Calculations on Ta2TiW2 (C2/m) with PBEsol yield a lowest optical phonon at the zone centre (negative if imaginary) of 99.05 cm⁻¹. Calculations on Al2LuPd4Y (P-6m2) with PET-OMat-S (machine-learned potential) yield a lowest optical phonon at the zone centre (negative if imaginary) of 75.07 cm⁻¹.